DFT results

[rev-vdW-DF2] CH3CH2O on F-precovered Rh(111) (9.9 F/nm²), 1.01 nm² cell: d_min(O–Rh), adsorbate O to surface Rh = 2.06 Å, C–H bond length in the adsorbate = 1.10 Å, intra-adsorbate C–C bond length = 1.51 Å, C–O bond length in the adsorbate = 1.49 Å